| Compound | System | Method | Remark | min. d(H···N), H-bond with the adsorbed molecule's O-H as the donor [Å] | Largest Δr(O–H) upon adsorption [Å] |
|---|---|---|---|---|---|
| H2O adsorbed on α-cristobalite SiO2(101) with 4.9 NH2 per nm² | coverage 0.61 per nm², intact | r2SCAN+rVV10 | the surface is metastable, as it has a lower form | 2.21 | 0.011 |